Computed values

r2SCAN+rVV10 gives C24H8O6 (P21/c) a carbon 2p occupation number per atom of 2.5, a normalized first moment of the occupied C 2p projected density of states about the VBM of -5.34 eV, a hydrogen 1s occupation number per atom of 0.7, a normalized first moment of the occupied H 1s projected density of states about the VBM of -5.97 eV, an oxygen 2p occupation number per atom of 4.3 and a normalized first moment of the occupied O 2p projected density of states about the VBM of -4.19 eV.

r2SCAN gives the 193Ir Mössbauer spectrum of CaRuIrP2 (I-4m2) an Ir isomer shift relative to Ir metal of -0.54 mm/s.

r2SCAN+U predicts that Cs2USBr5 (I4mm) has a magnetization M of 0.00 μ_B/atom.

r2SCAN shifted to the HSE06 gap predicts that NaPuO2 (sodium plutonium oxide) (C2/c) has a 589 nm refractive index along an indicatrix axis inclined at 21° to a of 2.39, a refractive index at 589 nm in a direction 20° from the b axis of 2.82 and a n(589 nm) at 57° from c of 3.22.

r2SCAN predicts that Ni4RhZn5 intermetallic (P4/mmm) has a bulk modulus B of 175 GPa.

r2SCAN gives BaSr2OsO6(O2) (P2/m) an electron effective mass me* at 3° from a of 0.70 m_0, a b-axis electron effective mass of 2.1 m_0 and an electron effective mass along a direction 3° from the reciprocal axis c* of 2.2 m_0.

r2SCAN + SOC predicts that NbS2Cl2 (C2/m) has a r²SCAN bandgap including SOC of 1.65 eV. In the lab, it shows a band gap of 1.89 eV (single crystal, 298 K, indirect, optical absorption).

r2SCAN gives Y3Ni5Al19 intermetallic (Cmcm) a calculated electronic band gap of 0.00 eV.

r2SCAN predicts that Hf6ZrAl intermetallic (Amm2) has a formation energy per atom of -0.07 eV/atom.

r2SCAN shifted to the HSE06 gap gives Ba3CaBi2O9 (P-3m1) a refractive index extrapolated to infinite wavelength of 2.16, a high-frequency dielectric constant of 4.67, a refractive index n (λ = 589 nm) of 2.38, a birefringence in the long-wavelength limit of 0.022, an optical birefringence at 589 nm of 0.026 and a lowest photon energy with direct absorption coefficient α_dir ≥ 1 μm⁻¹ of 1.88 eV.

r2SCAN+rVV10 gives Ga2I3 (P21/c) an electron density-of-states effective mass of 4.8 m_0, an effective DOS Nc (T = 300 K) of 2.7e+20 per cm³, an energy separation between the two lowest conduction bands of 0.00 eV, a hole eff. mass of 1.2 m_0, a hole DOS mass mdh of 2.2 m_0 and an effective density of states in the valence band at room temperature of 8.3e+19 per cm³.

r2SCAN predicts that Pd4CuAl3 intermetallic (P4/mmm) has a real part of the relative permittivity at 633 nm of -11 and an imaginary part of the dielectric function at 633 nm of 8.7.